Calculated properties

Within r2SCAN, Sr3MgZr4(AsO4)8(20-1) in Cm is found to have a surface energy of 0.66 J/m2.
The (01-12) surface of Ba4SrHf5O15 in R-3m was studied in r2SCAN, where its surface energy equals 1.35 J/m2.
LaN2(20-1) in C2/c was studied in r2SCAN, where its surface energy equals 1.06 J/m2.
Pb8Sn7RuTe16(11-1) in Cm was studied in r2SCAN+rVV10, where its surface energy equals 0.41 J/m2.
Within r2SCAN+rVV10, the (331) surface of CdZn3S4 in P-43m (remark: may be polar) is found to have a surface energy of 0.82 J/m2.
Within r2SCAN, CaPd2Cu(116) in I4/mmm is found to have a surface energy of 0.90 J/m2.
Within r2SCAN, SrMgSn(001) in Pnma is found to have a surface energy of 0.73 J/m2.
Within r2SCAN, NiRh2InB(001) in P4/mmm (no spin) is found to have a surface energy of 1.96 J/m2.
A (100)-oriented surface of HgB4O7 (mercury tetraborate) in Pmn21 was studied in r2SCAN, where its surface energy equals 0.93 J/m2.
PbSi4Te4Se(0001) in R3m was studied in r2SCAN+rVV10 (remark: may be polar), where its surface energy equals 0.35 J/m2.
The (31-1) surface of RbNbOI4 in C2 was studied in r2SCAN, where its surface energy equals 0.11 J/m2.
Within r2SCAN+rVV10, Sc2Al(21-30) in P63/mmc is found to have a surface energy of 1.56 J/m2.
NiPt4(101) in I4/m was studied in r2SCAN, where its surface energy equals 1.95 J/m2.
The (010) surface of VFeAs2 in Pmc21 was studied in r2SCAN, where its surface energy equals 1.10 J/m2.
Within r2SCAN, Y2TlPb3(131) in Cmmm is found to have a surface energy of 0.61 J/m2.
Within r2SCAN, a (10-17)-oriented surface of smithsonite (zinc carbonate) is found to have a surface energy of 0.62 J/m2.
Within r2SCAN, the (001) surface of BiNbO4 in P-1 is found to have a surface energy of 0.60 J/m2.
Within r2SCAN, ZrPtAl(11-21) in P-62m is found to have a surface energy of 1.79 J/m2.
Ti8O9(130) in C2/m was studied in r2SCAN (remark: perhaps lowered by a distortion), where its surface energy equals 1.59 J/m2.
Within r2SCAN+rVV10, the (110) surface of CdBeTe2 in Pna21 is found to have a surface energy of 0.42 J/m2.
Within r2SCAN+rVV10, PtSnSe(111) in P213 is found to have a surface energy of 1.24 J/m2.
Tl2Ag2GeTe4(210) in Fmm2 was studied in r2SCAN+rVV10, where its surface energy equals 0.37 J/m2.
Within r2SCAN+rVV10, CdZn2Se3(310) in Cmc21 is found to have a surface energy of 0.48 J/m2.
Within r2SCAN, Nb2Pt3(017) in Immm (remark: perhaps lowered by a distortion) is found to have a surface energy of 2.40 J/m2.